crystal  case  method  remark  thermochemical threshold energy at 0 K [eV]
gas-phase ion-pair dissociation e⁻ + SnCl<sub>3</sub>(NH<sub>2</sub>) → SnCl<sub>2</sub>(NH<sub>2</sub>)⁺ + Cl⁻ + e⁻  -  CCSD(T)//ωB97X-D3(BJ)  not checked against measurements  8.10
the gas-phase dissociative electron attachment e⁻ + TaCl4(OAc) → TaCl4 + OAc⁻  -  PBE0-D3(BJ)//ωB97X-D3(BJ)  not checked against measurements  1.11
gas-phase EI fragmentation pathway GeF<sub>3</sub>(OH) + e⁻ → [GeF<sub>3</sub>]⁺ + OH + 2e⁻  -  CCSD(T)//ωB97X-D3(BJ)  not checked against measurements  14.59
the gas-phase dissociative electron attachment e⁻ + AsO(OH) → AsO + OH⁻  -  PBE0-D3(BJ)//ωB97X-D3(BJ)  not checked against measurements  2.29
gas-phase dissociative electron attachment e⁻ + Ru(acac)(CO)2 → Ru(CO)2 + acac⁻  acac: acetylacetonato  r²SCAN-D4//ωB97X-D3(BJ)  not checked against measurements  1.73
production of SiH<sub>3</sub>⁻ plus AlH<sub>2</sub> by dissociative attachment of a free electron to vapor-phase AlH<sub>2</sub>(SiH<sub>3</sub>)  -  B2GP-PLYP-D3(BJ)//ωB97X-D3(BJ)  not checked against measurements  1.68
gas-phase ion-pair formation e⁻ + HfMe(OMe) → HfMe⁺ + OCH3⁻ + e⁻  -  CCSD(T)//ωB97X-D3(BJ)  not checked against measurements  10.22
gas-phase dissociative electron attachment e⁻ + InMe2F → InMeF + CH3⁻  -  ωB97M-V//ωB97X-D3(BJ)  not checked against measurements  2.65